When Pd8AuSn2 (Immm) is calculated with PET-OMat-S (machine-learned potential), the volume is 17.0 Å3/atom.
We ran SCAN on Co4ZrNbGe4 (Cmmm) and found that its N(E) within ~0.4 eV of EF is 0.572 states/eV per atom.
We ran SG4 on the (100) Hg3 S1 Te2 surface (Cmc2_1, No. 36) (film 13.4 angstroms in thickness) and found that its electron affinity is 4.45 eV.
When a Ga atom occupying a Ge lattice site (Ga_Ge) in thortveitite-type Sc2Ge2O7 (C2/m, No. 12) (1/6 substitution) is calculated with PET-OMat-S (machine-learned potential), the substitution energy is 1.37 eV.
When ordered CuCNTe0.25Se0.25S0.5 (Cm, No. 8) is calculated with MACE-MPA-0 (machine-learned potential), the Voigt–Reuss–Hill shear modulus is 8.40 GPa, the isotropic Young's modulus in the Voigt–Reuss–Hill (VRH) scheme is 23.38 GPa, the maximum zone-centre phonon frequency ω_max of the modelled cell is 2256 cm^-1, the enthalpy of mixing ΔH_mix from the Pm end members Cu2C2N2SeS and Cu2C2N2TeS is 2.901 meV/atom, the Poisson's ratio νH in the Hill approximation is 0.391 and the polycrystalline longitudinal sound velocity is 3.771 km/s.
When Ni3Sn4 (R-3m) is calculated with hybrid DFT (HSE06), the N(E) within ~0.2 eV of EF is 0.288 states/eV per atom.
We ran DFT (r2SCAN) on a neutral Zn-on-Si antisite (site 1 of 3) in La2Rh3ZnSi4 (P-4m2) (40-atom cell, from the pure elements) and found that its energy of formation is 1.02 eV.
We ran DFT (PBEsol) on the (010) Au1 Fe1 La3 surface (C2/m, No. 12) (film 5.7 angstroms in thickness) and found that its electron work function is 2.75 eV.
When a thin film exposing the (11-20) face of Co1 Cu1 H6 K2 (thickness: approx. 11 Å, indexing: ordered cell, substitution: F for outermost H) is calculated with DFT (PBEsol), the electron affinity is 3.47 eV.
When the (10-10) surface of Ti2Al (P63/mmc) (7.8 Å film) is calculated with DFT (LDA) (remark: doubtful: it includes the strain energy of another functional's geometry), the surface energy σ is 2.52 J m-2.
When a Pb atom occupying a Ga lattice site (Pb_Ga) (site 2 of 3) in Ga8 Mg2 Ni1 (Cmmm, No. 65) (1/24 substitution) is calculated with DFT (r2SCAN), the substitution energy is 0.74 eV.
We ran r2SCAN+SOC on the (10-10) As1 Ta1 surface (P6_3/mmc, No. 194) (film 14.4 angstroms in thickness) and found that its computed bandgap energy is 0.00 eV.
When Ga substituting for Al (site 1 of 3) in MgLa2Zn3Al4 (C222) (1 in 12) is calculated with r2SCAN+SOC, the N(E) within ~0.4 eV of EF is 0.312 states/eV per atom.
We ran hybrid DFT (HSE06) on Ag5 Au1 (P4/mmm, No. 123) and found that its N(E) within ~0.2 eV of EF is 0.244 states/eV per atom.
We ran DFT (PBEsol) on Ag2 Cu1 Mg1 (I4/mmm, No. 139) (remark: without LO-TO splitting) and found that its highest Γ-point phonon frequency is 270 cm^-1.
When a neutral Te-site vacancy (V_Te) (4-fold site) in Pd3 Te4 (C2/m, No. 12) (supercell of 28 atoms, under palladium-rich conditions) is calculated with DFT (r2SCAN), the energy of formation is 0.38 eV.
We ran WC on K2PdTe2 (Cmc21) and found that its directionally averaged hole effective mass (harmonic mean) is 1.459 m_0.
We ran DFT (PBEsol) on the (11-20) surface of Zn3Al (R-3m) (4.2 Å film) and found that its N(E) within ~0.2 eV of EF is 0.335 states/eV per atom.
We ran r2SCAN+D4 on a sheet of InSiTe3 (P-31m) (1 layer) and found that its effective mass of electrons is 0.34 m_0.
We ran DFT (r2SCAN) on Mo5 V4 (C2/m, No. 12) and found that its lattice parameter along the a axis is 9.328 Å, its b-axis lattice constant is 4.312 Å, its lattice constant c is 7.995 Å, its theoretical density is 8.669 g/cc, its average nearest-neighbour interatomic distance is 2.640 Å and its angle between the a and c axes of the conventional cell is 125.5 °.
When the (10-10) In3 Ru1 Y2 surface (P6_3/mmc, No. 194) (film 15.0 angstroms in thickness) is calculated with DFT (r2SCAN), the electron work function is 3.41 eV.
We ran AM05 on Nb2WMo4 (R3m) and found that its N(E) within ~0.4 eV of EF is 0.514 states/eV per atom.
We ran optB86b-vdW on Ge2 W1 (I4/mmm, No. 139) and found that its N(E) within ~0.4 eV of EF is 0.266 states/eV per atom.
We ran DFT (PBEsol) on the (010) Pb5 S7 Sn2 surface (P-1, No. 2) (film 13.0 angstroms in thickness) and found that its average nearest-neighbour interatomic distance is 2.695 Å, its slab thickness between the outermost nuclei is 11.76 Å and its shortest interatomic distance is 2.575 Å.
When the (11-20) ordered BeHg0.5Zn0.5Te2 surface (P3m1, No. 156) (film 10.4 angstroms in thickness) is calculated with HISS, the computed smallest valence-to-conduction band gap at the same k-point is 2.466 eV.
When SnS2 (Fd-3m) is calculated with WC, the volume is 23.2 Å3/atom.
We ran DFT (PBEsol) on Se3 Te5 V9 (P1, No. 1) and found that its theoretical density is 6.924 g/cc, its average nearest-neighbour interatomic distance is 2.516 Å, its lattice parameter along the a axis is 6.927 Å, its b-axis lattice constant is 6.964 Å, its lattice constant c is 7.116 Å and its Se–neighbour distance averaged over the 5 closest atoms is 2.538 Å.
We ran DFT (r2SCAN) on a Mo atom occupying a Ta lattice site (Mo_Ta) (site 1 of 2) in Nb1 O10 Ta2 V1 (Amm2, No. 38) (1/4 substitution) and found that its lattice parameter along the a axis is 6.969 Å, its b-axis lattice constant is 6.989 Å, its lattice constant c is 9.253 Å, its average distance from the dopant site to its 5 nearest neighbors is 1.862 Å and its relative variation of the volume per atom is -1.057 %.
We ran hybrid DFT (HSE06) on a neutral Pt-site vacancy (V_Pt) (site 2 of 3) in Ba2 Ga4 Pt5 (Fmmm, No. 69) (periodic cell with 33 atoms) and found that its N(E) within ~0.4 eV of EF is 0.334 states/eV per atom.
We ran LDA (VWN) on O2 S3 Se1 Te2 Zn8 (Pmm2, No. 25) and found that its N(E) within ~0.4 eV of EF is 0.122 states/eV per atom.
We ran DFT (PBEsol) on the (010) surface of Sc2Ru3Al (Cmmm) (19.7 Å film) and found that its electron work function is 4.21 eV.
We ran HSE12s on a thin film exposing the (001) face of Sc2 Te4 Y1 (thickness: approx. 13 Å, indexing: ordered cell, substitution: S for outermost Te) and found that its computed bandgap energy is 0.00 eV.